Q: What does r²SCAN+rVV10 with HSE06 band edges give for Si₃Ge (110) [P4̄m2] [diamond structure (100)] deposited on Sr₂Sn (001) [Pnma], coincidence cell 2?
A: The VBO (Si₃Ge − Sr₂Sn) is -0.164 eV and the CBO (Si₃Ge − Sr₂Sn) is 0.134 eV.

Task: estimate the r²SCAN+rVV10 with HSE06 band edges result for the Hf (0001) [P6₃/mmc]/ZrO₂ (101) [P4₂/nmc] interface (remark: this method failed a lab check: a barrier's change between two metals on one substrate).
Answer: electron barrier height 1.03 eV and hole barrier height 4.66 eV